Computed values

Cr2 Ge3 Mn3 O12 in Ia-3d
functional: r2SCAN+U
α_V/3 (r2SCAN+U, full QHA, 300 K): 10.6 ×10⁻⁶ K⁻¹
fraction of the positive contribution to thermal expansion canceled by modes with negative Grüneisen parameters at 300 K (r2SCAN+U): 0.00 %

ordered inverse spinel Mn2TiO4
functional: r2SCAN+U
α_V/3 (r2SCAN+U, full QHA, 300 K): 7.3 ×10⁻⁶ K⁻¹
fraction of the positive contribution to thermal expansion canceled by modes with negative Grüneisen parameters at 300 K (r2SCAN+U): 1 %

HfVO4 in P2/c
functional: r2SCAN+U
α_V/3 (r2SCAN+U, full QHA, 300 K): 6.7 ×10⁻⁶ K⁻¹
fraction of the positive contribution to thermal expansion canceled by modes with negative Grüneisen parameters at 300 K (r2SCAN+U): 0.00 %

ilmenite NaBiO3 in R-3
functional: r2SCAN+U
α_V/3 (r2SCAN+U, full QHA, 300 K): 17.6 ×10⁻⁶ K⁻¹
fraction of the positive contribution to thermal expansion canceled by modes with negative Grüneisen parameters at 300 K (r2SCAN+U): 0.00 %
lowest linear thermal expansivity α_L in any direction at 300 K computed with r2SCAN+U: 9.2 ×10⁻⁶ K⁻¹
r2SCAN+U linear expansion coefficient α_L along the direction of greatest thermal expansion at 300 K: 29.9 ×10⁻⁶ K⁻¹

ZnNi9O10 in P-1
functional: r2SCAN+U
α_V/3 (r2SCAN+U, full QHA, 300 K): 10.3 ×10⁻⁶ K⁻¹
fraction of the positive contribution to thermal expansion canceled by modes with negative Grüneisen parameters at 300 K (r2SCAN+U): 0.00 %